When N on O's site in amorphous In-Ga-Zn oxide (In:Ga:Zn = 1:1:4) (at an O site originally bonded to Ga at 1.84 Å, Zn at 1.99 Å, In at 2.18 Å, Zn at 2.25 Å) is calculated with HISS (remark: a learned potential made the glass; not checked against measurements, and a related check on crystals missed; a single hole may be bound too weakly; one site in one model), the (+/0) level's depth below the conduction band minimum is 1.96 eV, the (0/−) level's depth below the conduction band minimum is 1.30 eV, the (+/0) level relative to the valence band maximum is 1.25 eV and the (0/−) level relative to the valence band maximum is 1.91 eV. When the elementary step CH3C(CH2)CH3* + O* → CH3C(CH2)CH2* + OH* on Mo(111) is calculated with optB88-vdW//rev-vdW-DF2 (remark: not checked against measurements), the energy change of the surface reaction, each species adsorbed on its own is 0.20 eV. We ran HSE06 on r²SCAN geometries on an O atom (bonded to 2 In and 2 Ga at 1.87 to 2.38 Å) in amorphous InGaZnO4 (a-InGaZnO4) (melt-quench model no. 8, without defects) (remark: such values missed their lab check; a learned potential made the glass; the sign means little, as η is near 1) and found that its electric quadrupole coupling constant C_Q of the O-17 nucleus is 1.80 MHz. When the perovskite polymorph of PrScO3 (Pnma (No. 62), unstressed, pseudo-cubic axes ordered a ≤ b ≤ c) is calculated with LDA (remark: the same calculation in r2SCAN+rVV10 missed its lab check), the frequency of the soft mode polarized along a is 160 cm^-1, the wavenumber of the soft transverse optical phonon polarised along b is 175 cm^-1, the soft TO mode frequency for E ∥ c is 175 cm^-1, the relative contribution of the soft mode to the lattice dielectric constant along a is 0.50, the fraction of the b-axis ionic permittivity due to the soft mode is 0.28 and the Δε_soft/ε_ion along c is 0.28.